Formula  Case  Functional  Remark  E_vac − E_CBM(bulk) averaged over both faces [eV]
vacuum-separated Hf0.5Zr0.5O2 (110) slab containing 6 cation planes and constructed from the tetragonal structure (space group P42/nmc)  1 H2O adsorbed on each side of the slab per 26 Å² cell, Hf and Zr on alternating planes, indexed to a 3.6 × 3.6 × 5.2 Å bulk cell  one-shot HSE06 on r²SCAN+rVV10 orbitals and geometries  not checked against measurements; it may have no barrier to the lower form; sensitive to the arrangement of H; only metastable; the k-mesh can miss a band edge  1.87
free-standing (100) slab of polar orthorhombic (Pca21) HfO2 with 6 cation layers  polar along c, each face carrying 2 NH in place of 2 O per 25 Å²  r²SCAN+rVV10  not checked against measurements; sensitive to the arrangement of H; the k-mesh can miss a band edge  0.92